DFT results

| Compound | Case | Functional | Remark | Harmonic vibrational frequency [cm-1] |
|---|---|---|---|---|
| α-cristobalite SiO2(101) with 4.9 single silanols per nm² | band of the O-C stretch of CH3 bonded to O (mixed with the Hf-O stretch of O bonded to C and Hf; the highest in wavenumber of 3 such; one mode per cell) at the reacting site before the step O-Hf(OMe)3* + H2S → O-Hf(OMe)2(SH)* + MeOH (earlier: Hf(OMe)4 monomer binds at O-H and loses OMe as MeOH), 1.6 nm² cell | PBEsol | such values missed their lab check in r2SCAN+rVV10 | 1210 |